Task: estimate the DFT (r2SCAN) result for α-Ga2O3 (R-3c) with Ti on 3.12% of the Ga sites (1.3×10²¹ cm⁻³) (periodic array of neutral dopants, at the undoped r2SCAN lattice, site symmetry 1) (remark: not checked against measurements; another form is close in energy, and other methods may prefer it).
Answer: average Ti nearest-neighbor distance 2.036 Å, min. NN distance of Ti 1.930 Å, maximum nearest-neighbor (NN) distance d_max of Ti 2.102 Å, Ti off-centering distance 0.04 Å, M_tot per dopant 0.93 Bohr magnetons and mean NN distance d_NN of the replaced atom (undoped host) 1.999 Å